Calculations on the (110) face of CsCl-type GdZn with RPBE yield an adsorption energy of OH by RPBE of -1.86 eV, an adsorption energy of Cl by RPBE of -2.41 eV and an adsorption energy of Cl less that of OH by RPBE of -0.543 eV.
Calculations on Ti<sub>3</sub>MoGa<sub>2</sub> in P-3m1, No. 164 (slab: large) with RPBE (remark: −1.41 eV and −1.85 eV on other faces) yield an adsorption energy of OH by RPBE of -2.027 eV.